Simulation summary

clean (100) surface of TiN, surface Ti atom (bonded to 5 N, and to I of the adsorbate; level with the adsorbate-free surface's top heavy atom) beside reacted HI (split into I (on Ti) and H (on Ti)), coverage 0.86 per nm²
functional: r2SCAN ΔSCF on r2SCAN+rVV10 geometries
remark: its lab check passed, but had no case like this; other products may be lower
E$_{B}$(Ti 2p3/2) − E$_{B}$(substrate Ti 2p3/2): 0.35 eV
Ti 2p3/2 XPS shift due to initial-state effects, measured from the substrate's own peak: 0.45 eV
final-state contribution to the Ti 2p3/2 core-level shift relative to the substrate peak: -0.10 eV

breakdown of CCHCCCHCHCC already adsorbed on rhodium (100) into CCCHCHCC* and CHC*
functional: rev-vdW-DF2
remark: not checked against measurements
energy change of the surface reaction, each species adsorbed on its own: -0.42 eV

2H-molybdenum(IV) sulfide (P6$_{3}$/mmc), O$_{S}$-Se$_{S}$ associate, 2H polytype, at the measured lattice, charge 0
functional: DFT-r2SCAN
Bader charge of one Mo atom 3.5 Å from the defect center: 1.39 e
Bader charge of one Mo atom 3.6 Å from the defect center: 1.22 e
S Bader charge (mean of 2 atoms, 4.1 Å from defect centre): -0.63 e
S Bader charge (mean of 2 atoms, 4.2 Å from defect centre): -0.64 e
Bader charge of one S atom 4.7 Å from the defect center: -0.63 e

AlN(0001), with three F for every four top Al atoms, surface F atom (bonded to Al; level with the adsorbate-free surface's top heavy atom; one of 3 alike) beside intact adsorbed EtOH, coverage 1.00 per nm²
functional: HSE06 ΔSCF on r2SCAN+rVV10 geometries
remark: its lab check passed, but had no case like this; the slab has an unscreened polarization field; the slab's own field lowers the top's lines by roughly 0.55 eV against the substrate's; a bond of the surface opens
E$_{B}$(F 1s) (adsorbate-free surface E$_{vac}$ = 0, calibrated to one experimental line): 690.53 eV

reaction Ni(CH2CHCH2)(Cp)* → Ni(CH2CCH2)(Cp)* + H* on Si-terminated NiSi2(111) precovered with 5.2 H per nm², 1.15 nm² cell
functional: RPBE//rev-vdW-DF2
remark: the saddle is mainly another motion than the bond's breaking; the clean surface's value is doubtful
ΔE$_{TS}$ relative to the clean surface (gas-phase reference for both): 0.60 eV

a-InGaO (In:Ga = 2:1), O atom (bonded to 2 In and 1 Ga at 1.84 to 2.08 Å), defect-free, quenched sample 6
functional: r2SCAN with semicore states
remark: such values missed their lab check; a learned potential made the glass
¹⁷O quadrupolar coupling constant C_Q: 5.19 MHz

the aqueous cleavage of the Si-N bond of SiF3-N(CH3)SiH3 (a cluster model of SiCN) by H3PO4, 3 further explicit waters, etchant at 1 mol/L, associative path
functional: ωB97M-V/SMD//B3LYP-D4
remark: this method missed its lab check; no saddle was found, so a constrained structure stands in for it
free-energy change at 25 °C on going from the separated reactants to the fourth transition state (in which Si–N breaks and H is transferred): 12.2 kJ/mol

hydroxylated monoclinic HfO2(-111), with 2.3 terminal OH and 2.3 bridging OH per nm², band of the skeletal bend at Si bonded to two C, N and O (2 modes per cell) at the reacting site after the step O-H* + SiMe2(NMe2)2 → O-SiMe2(NMe2)* + HNMe2, 1.3 nm² cell
functional: DFT-PBEsol
remark: not checked against measurements; the product may have lower forms; less sure, as it couples to atoms that were held; rough, from few k-points
integrated IR absorption intensity per cell, summed over both in-plane polarisations: 26 km/mol

gas-phase abstraction Ni(Me-amd)2 + H → Ni(CH3NC(CH2)NCH3)(Me-amd) + H2, Me-amd: N,N'-dimethylacetamidinate
functional: transition-state theory with Eckart tunneling on PW6B95-D3(BJ)//ωB97X-D3(BJ)
remark: not checked against measurements
log₁₀ of the second-order rate constant (cm³ molecule⁻¹ s⁻¹) in the infinite-pressure limit at 100 °C: -13.6
log₁₀ of the second-order rate constant (cm³ molecule⁻¹ s⁻¹) in the infinite-pressure limit at 200 °C: -13.1
log₁₀ of the second-order rate constant (cm³ molecule⁻¹ s⁻¹) in the infinite-pressure limit at 300 °C: -12.6
log₁₀ of the second-order rate constant (cm³ molecule⁻¹ s⁻¹) in the infinite-pressure limit at 400 °C: -12.3

a-InGaZnO (In:Ga:Zn = 1:2:1), Zn atom (bonded to 4 O; 3.34 Å from the defect) at an O vacancy holding two H (charge +2; as one H on metal and a hydroxyl; the missing O was bonded to 1 In, 1 Ga and 1 Zn; nearest metals Zn at 1.9 Å, Ga at 2.1 Å, In at 2.9 Å, Ga at 3.3 Å and Ga at 3.3 Å)
functional: DFT-r2SCAN
remark: such values missed their lab check; a learned potential made the glass
⁶⁷Zn quadrupolar coupling constant C_Q: -30.3 MHz
EFG asymmetry parameter η: 0.72

Al$_{3}$InP$_{4}$ (P$\bar{4}$3m), point defect Cl$_{i}$, an ordered alloy
functional: DFT-r2SCAN
Bader charge on Cl for defect charge state q = +1: -0.76 e
Bader charge on Cl for defect charge state q = -1: -0.99 e

β-Ga2O3 (C2/m), Cl on O's site next to N on O's site, charge +1, spin 1/2, on the O site with 3 Ga at a mean 1.91 Å and the O site with 3 Ga at a mean 1.87 Å, about C1 symmetry, nucleus: Cl with 3 Ga at 2.28 to 2.41 Å, part of the defect, 3.15 Å from the atom with the most spin
functional: PBEsol on HSE06 geometries
³⁵Cl NQCC: -15.0 MHz
spin-up minus spin-down electron count in the atom's Voronoi cell: 0.006 electrons